{"compound": "the reaction CH3C(CH)N* → CH2C(CH)N* + H* on Mo(111)", "method": "harmonic transition-state theory on optB88-vdW//rev-vdW-DF2", "remark": "the same calculation in rev-vdW-DF2 missed its lab check on barriers", "log10 of the forward rate constant in s⁻¹ (200 °C)": 3.1, "log10 of the forward rate constant in s⁻¹ (300 °C)": 4.8, "log10 of the forward rate constant in s⁻¹ (400 °C)": 5.9, "log10 of the backward rate constant in s⁻¹ (300 °C, per site at unit coverages)": 5.2}
{"compound": "surface reaction Ru(cyclo[CH2CHCHCHCHCH])_ads → Ru_ads + cyclo[CH2CHCHCHCHCH]_ads on Ru(10-11)", "method": "harmonic transition-state theory on RPBE//rev-vdW-DF2", "remark": "the barrier may be too low, as DFT didn't follow the whole path", "log10 of the forward rate constant in s⁻¹ (200 °C)": 4.9, "log10 of the forward rate constant in s⁻¹ (300 °C)": 6.4, "log10 of the forward rate constant in s⁻¹ (400 °C)": 7.3, "log10 of the backward rate constant in s⁻¹ (300 °C, per site at unit coverages)": 4.7}